Computed values

half-Heusler LaPdBi | r2SCAN+rVV10 | dNN(La–Pd) 2.98 Å | dNN(Pd–Bi) 2.98 Å
TaWCr2 (space group Fm-3m) | r²SCAN | elastic stiffness C11 480 GPa | elastic stiffness C12 160 GPa | elastic stiffness C44 84.0 GPa